Computed values

- Sc-Rh-Ni compound Sc2RhNi in No. 123, same cell size and shape as Sc2RhPd: PBEsol lowest optical phonon frequency at Γ (imaginary shown as negative) 112.8 cm-1
- Mg4SSe2Te in No. 115: PET-OMAD-S (machine-learned potential) lowest optical phonon frequency at Γ (imaginary shown as negative) 45.88 cm-1
- zinc indium aluminum telluride ZnInAlTe4 in No. 82: r²SCAN (remark: doubtful) m_e* 0.18 mₑ
- Rh3Pd3Zn3InGa2 in No. 35: LDA DOS near E_F (about ±0.4 eV) 0.358 states/eV per atom
- ruthenium rhodium phosphide RuRhP in No. 216: HSE06 (remark: without LO-TO splitting) highest phonon wavenumber at q = 0 (without LO–TO splitting) 348 cm-1
- K-Pt compound K2Pt in No. 225: PBE0 calculated VBM–CBM gap 2.78 eV
- CaP (calcium monophosphide) in No. 187: HSE06 (remark: doubtful: it includes the strain energy of another functional's geometry) ΔH_f -1.14 eV per atom
- normal spinel copper(II) gallate: PBEsol ΔH_f -1.48 eV per atom [observed: formation enthalpy = -1228 kJ/mol (298 K)]
- SbTaO4 in No. 88: HISS m_e* 0.82 mₑ
- beta-MoGe2 in I4/mmm, -1.6% uniaxial strain along [001]: PBEsol DOS near E_F (about ±0.2 eV) 0.192 states/eV per atom, average electron speed at the Fermi level 4.076 10⁵ m/s, strain energy 4.059 meV per atom, stress along the uniaxial loading direction (positive for tension) -5.681 GPa
- Ti-Pt-Au compound TiPtAu2 in No. 63: LDA DOS near E_F (about ±0.2 eV) 0.768 states/eV per atom
- Bi2O2Te in I4/mmm, +1.6% biaxial strain in the (110) plane, other dimensions held: r²SCAN lowest optical phonon frequency at Γ (imaginary shown as negative) -37.37 cm-1
- GaAl6P2As5 in No. 160: LC-ωPBE (remark: doubtful: the k-mesh, or the interpolation on it, may be too coarse) calculated minimum direct band gap 10.92 eV
- In2GaBAs4 in Pmm2: PET-OMAD-S (machine-learned potential) Debye temperature Θ_D from the average sound velocity 289.4 K
- GeSe2 (germanium(IV) selenide) in No. 164: LDA atomic volume 21.6 A^3/atom
- CsTiO6I in No. 149, -1% equibiaxial strain in (0001): r2SCAN+D3(BJ) lowest optical phonon frequency at Γ (imaginary shown as negative) 58.11 cm-1, average ε_∞ 3.317, direction-averaged n(0) 1.821, n_e − n_o -0.323
- LaPdZnPb2 in I-4m2: WC atomic volume 24.1 A^3/atom
- CuCN (copper cyanide) in No. 183: r2SCAN+D3(BJ) (remark: doubtful: it relaxed to a cell whose proportions differ from the given one's by over 8%; without LO-TO splitting) highest phonon wavenumber at q = 0 (without LO–TO splitting) 2260 cm-1
- Bi2O2S (bismuth oxysulphide) in No. 58, -0.5% uniaxial deformation along [001]: RS-DDH calculated VBM–CBM gap 1.51 eV
- La-Ta-Ir compound LaTa2Ir2 in No. 69: HSE06 DOS near E_F (about ±0.4 eV) 0.506 states/eV per atom
- Y2PdZnO6 in R-3: PBEsol m_e* 2.58 mₑ
- Ti5HfCN5 in No. 156: r2SCAN+D3(BJ)-ATM DOS near E_F (about ±0.4 eV) 0.357 states/eV per atom
- Ta-Mo-Zn compound TaMoZn4 in No. 216: revTPSS calculated VBM–CBM gap 0.00 eV
- tantalum iridium boride TaIr2B4 in No. 71, same cell size and shape as TaCo2B4: PBEsol (remark: without LO-TO splitting) highest phonon wavenumber at q = 0 (without LO–TO splitting) 968 cm-1